crystal	space group	system	method	remark	result
hafnon (HfSiO4)	-	F dopant on an O site next to a N dopant on an O site	PBE0	the host may rearrange around F_O–N_O(-2)	charge-state transition level (0/2-) referenced to the VBM 6.31 eV
AgMg2GaS4	I-42m	Ag on Mg's site	HSE06	-	charge-state transition level (+/0) referenced to the VBM 0.14 eV; charge-state transition level (+/0) under the CBM 3.13 eV; charge-state transition level (0/-) referenced to the VBM 0.82 eV; charge-state transition level (0/-) under the CBM 2.45 eV
RbCdCl3	Pnma	In dopant on a Cd site	r2SCAN+rVV10 with HSE06 band edges	further charges may be stable	charge-state transition level (+/-) referenced to the VBM 3.62 eV; charge-state transition level (+/-) under the CBM 1.50 eV
wurtzite ZnO	P6_3mc	Li dopant on a Zn site next to a N dopant on an O site	HSE06	the host may rearrange around Li_Zn–N_O(+2)	charge-state transition level (2+/-) referenced to the VBM 1.15 eV; charge-state transition level (2+/-) under the CBM 1.38 eV
Rb2TbScTe4	P2/m	Sc vacancy	r2SCAN+rVV10 with HSE06 band edges	further charges may be stable; 4f levels left out	charge-state transition level (+/2-) referenced to the VBM 0.55 eV; charge-state transition level (+/2-) under the CBM 1.17 eV; charge-state transition level (2-/3-) referenced to the VBM 0.96 eV; charge-state transition level (2-/3-) under the CBM 0.76 eV
Pb2ZrTiO6	R3m	Co at an interstitial site	DD-RSH-CAM	further charges may be stable	charge-state transition level (4+/3+) referenced to the VBM 0.17 eV; charge-state transition level (4+/3+) under the CBM 4.20 eV; charge-state transition level (3+/2+) referenced to the VBM 1.68 eV; charge-state transition level (3+/2+) under the CBM 2.69 eV; charge-state transition level (2+/+) referenced to the VBM 2.93 eV; charge-state transition level (2+/+) under the CBM 1.43 eV
BaS2	C2/c	As dopant on a S site	DD-RSH-CAM	-	charge-state transition level (+/0) referenced to the VBM 1.21 eV; charge-state transition level (+/0) under the CBM 2.26 eV; charge-state transition level (0/-) referenced to the VBM 2.03 eV; charge-state transition level (0/-) under the CBM 1.44 eV
α-quartz SiO2	-	F at an interstitial site	HSE06	F_i can rearrange into a lower defect	charge-state transition level (0/-) referenced to the VBM 2.05 eV; charge-state transition level (0/-) under the CBM 5.74 eV
LiMg2RuH7	P63/mmc	H vacancy, site 2c at 1/3 2/3 0.25	HSE06	further charges may be stable	charge-state transition level (+/0) referenced to the VBM 3.38 eV; charge-state transition level (+/0) under the CBM 1.16 eV; charge-state transition level (0/-) referenced to the VBM 3.58 eV; charge-state transition level (0/-) under the CBM 0.97 eV
Nd(SO4)(OH)	P2_1/c	F dopant on an O site, site 4e at 0.24 0.59 0.04	HSE06	4f levels left out	charge-state transition level (+/-) referenced to the VBM 4.97 eV; charge-state transition level (+/-) under the CBM 2.41 eV
aragonite-type PrBO3	-	H at an interstitial site	r2SCAN with HSE06 band edges	4f levels left out	charge-state transition level (+/-) referenced to the VBM 3.92 eV; charge-state transition level (+/-) under the CBM 2.42 eV
CuInSeS	Cc	In on Cu's site	HSE06	-	charge-state transition level (2+/+) referenced to the VBM 0.96 eV; charge-state transition level (2+/+) under the CBM 0.04 eV; charge-state transition level (+/0) referenced to the VBM 1.00 eV; charge-state transition level (+/0) under the CBM 0.00 eV
Hg3CdS4	Pmn2_1	In dopant on a Cd site	r2SCAN+rVV10 with HSE06 band edges	-	charge-state transition level (+/0) referenced to the VBM 0.89 eV; charge-state transition level (+/0) under the CBM 0.00 eV
Ruddlesden–Popper Sr3Ti2O7	I4/mmm	Li dopant on a Sr site, site 4e at 0 0 0.18	r2SCAN with HSE06 band edges	further charges may be stable	charge-state transition level (2+/-) referenced to the VBM 0.93 eV; charge-state transition level (2+/-) under the CBM 2.51 eV
Sc2S3	Fddd	Mg dopant on a Sc site, site 16g at 0.12 0.12 0.38	HSE06	-	charge-state transition level (0/-) referenced to the VBM 0.02 eV; charge-state transition level (0/-) under the CBM 1.97 eV
X2-Lu2SiO5	C2/c	O vacancy, site 8f at 0.09 0.49 0.14	DD-RSH-CAM	further charges may be stable	charge-state transition level (2+/0) referenced to the VBM 4.93 eV; charge-state transition level (2+/0) under the CBM 3.11 eV